First-principles data

Formula; Space group; Case; Method; n-type complexity factor N_v*K* at 600 K and n = 10¹⁹ cm⁻³; Thermoelectric power factor (PF) anisotropy ratio, best/worst axis, with electron doping optimized for the best axis (T = 600 K); N_v*K* (p-type, 10¹⁹ cm⁻³, 600 K); p-type power factor anisotropy at 600 K (best-axis peak over worst-axis value at the same doping)
Ca₆CuNSn₂; Fm3̄m, cubic; temperature: 600, doping: 19; DFT (r2SCAN); 3.3; 1.0; 9.7; 1.0